Computed values

r2SCAN+rVV10 gives the etch step F2(g) → F (on a further Si) + F (on the site's own Si and its neighbour Si), with the surface's Si-Si parted (the first reaction of F2 near the Si-H end group's bond of (*Si)2(*SiH)SiH) on Si(100)-(2×1), with one H on each dimer atom (1.18 nm² cell) (remark: this method missed its lab check on barriers; another bond may react more easily; no saddle was found) a barrier height measured from the initial state of the reaction path of 0.00 eV. RPBE//r2SCAN+rVV10 predicts that the reaction O-Hf(OEt)3* + H2O → O-Hf(OH)(OEt)2* + EtOH (co-reactant's ligand exchange; following O-H* + Hf(OEt)4 → O-Hf(OEt)3* + EtOH; the grafted Hf is bonded to one O and one OH of the surface) on hydroxylated α-cristobalite SiO2(101) with 4.9 single silanols per nm² (1.63 nm² supercell) (remark: r2SCAN+rVV10 missed its lab check on barriers) has a transition-state energy relative to the adsorbed state of 0.30 eV, a transition state energy with respect to the isolated reactants of -0.10 eV, a ΔE‡_rev (adsorbed products) of 0.23 eV and an overall energy barrier including desorption (largest rise from any state to a later one) of 0.30 eV. rev-vdW-DF2//r2SCAN+rVV10 gives the reaction N-H* + SiH3(NiPr2) → N-SiH3* + HNiPr2 (first ligand exchange) on β-Si3N4(0001) terminated with 6.0 NH2 and 6.0 NH groups per nm² (1.50 nm² supercell) (remark: r2SCAN+rVV10 missed its lab check on barriers) a transition-state energy relative to the adsorbed state of 1.34 eV, a transition state energy with respect to the isolated reactants of 0.88 eV, a ΔE‡_rev (adsorbed products) of 1.49 eV and an overall energy barrier including desorption (largest rise from any state to a later one) of 1.34 eV. rev-vdW-DF2//r2SCAN+rVV10 predicts that the etch step (*Ge)2(*GeCl)SiCl → the surface without it + SiCl2(g) (SiCl2 leaving, with its neighbour's Cl) on Si0.5Ge0.5(100)-(2×1), with one Cl on each dimer atom (at the Si that starts bonded to Cl at 2.04, Ge at 2.38, Ge at 2.39 and Ge at 2.46 Å, whose 2.39 Å bond breaks, whose 2.38 Å bond breaks, whose 2.46 Å bond breaks, 1.22 nm² cell) (remark: r2SCAN+rVV10 missed its lab check on barriers; for the first to leave a perfect terrace; its electronic state is in doubt; one random arrangement of the alloy) has an E_a of 3.02 eV and a ΔE‡_rev (adsorbed products → TS) of 0.39 eV.